{"formula": "NiTl2GeO5", "sg": "C2/m, no. 12", "xc": "r2SCAN+U", "enthalpy of formation [eV/atom]": -1.2}
{"formula": "AlZrSc2", "sg": "P4/mmm, no. 123", "xc": "DFT (r2SCAN)", "enthalpy of formation [eV/atom]": -0.3}
{"formula": "Ba2C2O6", "sg": "C2/m, no. 12", "xc": "DFT (r2SCAN)", "enthalpy of formation [eV/atom]": -1.9, "measured": "BaCO3 (Pnma): formation enthalpy -1216 kJ/mol (298 K)"}
{"formula": "orthorhombic FeBiO3", "xc": "hybrid DFT (HSE06)", "enthalpy of formation [eV/atom]": -1.4}
{"formula": "Ge3Se4", "sg": "R-3m", "case": "no spin", "xc": "r2SCAN+rVV10", "enthalpy of formation [eV/atom]": -0.2}
{"formula": "Mn4MoTa", "sg": "P6_3mc, no. 186", "case": "spin-restricted", "xc": "DFT (r2SCAN)", "enthalpy of formation [eV/atom]": 0.2}
{"formula": "VNb2O3", "sg": "P4/mmm, no. 123", "xc": "DFT (r2SCAN)", "enthalpy of formation [eV/atom]": -2.2}
{"formula": "ordered Rb0.5Li0.5FeO2", "sg": "P2_1/c, no. 14", "xc": "r2SCAN+U", "enthalpy of formation [eV/atom]": -1.8}
{"formula": "SiTe3", "sg": "P3_2, no. 145", "case": "spin-restricted", "xc": "r2SCAN+rVV10", "enthalpy of formation [eV/atom]": 0.0}
{"formula": "Ag4NiTe4", "sg": "R-3", "xc": "r2SCAN+rVV10", "enthalpy of formation [eV/atom]": -0.1}
{"formula": "Hf4La3N3", "sg": "P-3, no. 147", "xc": "DFT (r2SCAN)", "enthalpy of formation [eV/atom]": -1.0}
{"formula": "SrTiInSi2", "sg": "P42/mmc", "xc": "DFT (r2SCAN)", "enthalpy of formation [eV/atom]": -0.4}
{"formula": "LaAg3Sb2", "sg": "P4/nmm", "xc": "r2SCAN+rVV10", "enthalpy of formation [eV/atom]": -0.6}
{"formula": "simple hexagonal Sn", "xc": "r2SCAN+U+rVV10", "enthalpy of formation [eV/atom]": 0.1, "measured": "Sn (grey, Fd-3m): formation enthalpy -2.09 kJ/mol (298 K, relative to white Sn)"}
{"formula": "Si3As2Se3", "sg": "P-1, no. 2", "xc": "r2SCAN+rVV10", "enthalpy of formation [eV/atom]": -0.3}
{"formula": "LiGaSi2", "sg": "Imm2", "xc": "DFT (r2SCAN)", "enthalpy of formation [eV/atom]": -0.1}